Simulation summary

| crystal | system | functional | remark | average effective coordination number of Ce | average Ce bond length [Å] | mean net atomic charge of Ce from Bader analysis [e] | avg. bond-vector change (far from dopants) [Å] |
|---|---|---|---|---|---|---|---|
| T-phase (P42/nmc) HfO$_2$ (101) film with 6 layers of metal ions and vacuum on both sides | indexed on a 3.6 × 3.6 × 5.2 Å cell, bare, doped with 1 Ce for Hf per 45 Å² cell, dopants in the outermost cation layer | r2SCAN+rVV10 | not checked against measurements; the doped film is only metastable | 6.5 | 2.309 | 2.39 | 0.00 |